Formula; System; Theory; Remark; Result
α-quartz SiO₂(10-10) surface with 7.6 vicinal Si-OH groups per nm²; etch step (*O)3SiF + HCl(g) → (*O)2SiClF + *OH (HCl breaking the Si-O back bond), cell area 1.31 nm²; transition-state theory on HSE06-D3(BJ)//r2SCAN+rVV10; r2SCAN+rVV10 missed its lab check on barriers; "log base 10 of the number of barrier crossings per second per open site from the gas at 25 °C and 1 Torr -26.9; log base 10 of the number of barrier crossings per second per open site from the gas at 250 °C and 1 Torr -14.5; log base 10 of the number of barrier crossings per second per open site from the gas at 600 °C and 1 Torr -7.9; log10 k (k in s⁻¹, reaction from the adsorbed state, 25 °C) -24.8; log10 k (k in s⁻¹, reaction from the adsorbed state, 250 °C) -9.1; log10 k (k in s⁻¹, reaction from the adsorbed state, 600 °C) -0.8"
pair of chlorine atoms replacing neighboring selenium atoms on opposite faces of a free-standing 2H-phase WSe₂ monolayer; -; HSE06 hybrid DFT; such values missed their lab check; "(1+/2+) CTL above the VBM 0.32 eV; (1+/2+) CTL below the CBM 1.75 eV; ε(+2/+1) vs. vacuum -5.15 eV; (0/1+) CTL above the VBM 0.97 eV; (0/1+) CTL below the CBM 1.11 eV; ε(+1/0) vs. vacuum -4.51 eV"
amorphous In-Ga mixed oxide with a molar In-to-Ga ratio of 2:1; "Ga atom (bonded to 5 O; 2.98 Å from the defect) at an O vacancy holding one H (charge -1; as H on metal; the missing O was bonded to 2 In and 1 Ga; nearest metals Ga at 1.9 Å, In at 2.1 Å, In at 2.3 Å, In at 3.2 Å and Ga at 3.3 Å)"; LAK on r2SCAN geometries; "such values missed their lab check; a learned potential made the glass; metals trap two of the electrons, and in HSE06 such forms are almost never as stable as charge +1"; ⁷¹Ga C_Q 9.5 MHz
amorphous InGaZnO_x (In/Ga/Zn molar ratio 3/2/1); Zn atom (bonded to 4 O at 1.89 to 1.95 Å), defect-free, melt-quenched sample 8; r2SCAN meta-GGA; "such values missed their lab check; a learned potential made the glass"; "nuclear quadrupole coupling constant C_Q of ⁶⁷Zn 16.4 MHz; quadrupolar asymmetry parameter ηQ 0.82"